LAK on r2SCAN geometries run on amorphous In-Zn oxide (In:Zn = 5:1), O atom (bonded to 4 In; 2.74 Å from the defect) at interstitial H (charge +1; as a hydroxyl; nearest metals Zn at 2.5 Å, Zn at 2.5 Å, In at 2.7 Å, In at 2.7 Å and In at 2.8 Å) (remark: such values missed their lab check; a learned potential made the glass) finished: quadrupole coupling C_Q of ¹⁷O = -1.15 MHz
DFT-r2SCAN run on amorphous InZnO_x (In/Zn = 2/1), O atom (bonded to 2 In and 2 Zn at 2.01 to 2.28 Å), pristine, quenched model 6 (remark: such values missed their lab check; a learned potential made the glass) finished: quadrupole coupling C_Q of ¹⁷O = 1.86 MHz, field-gradient asymmetry η = 0.50